First-principles data

(0001)-oriented SiO₂ in the α-quartz phase with an uncovered, siloxane-bridged surface, reaction SiH(NMe2)3 → SiH(NMe2)2* + NMe2* (dissociative adsorption), calculated in a cell of 1.44 square nanometers by RPBE//r2SCAN+rVV10 (remark: not checked against measurements) -> reactant adsorption energy (negative if bound) 0.36 eV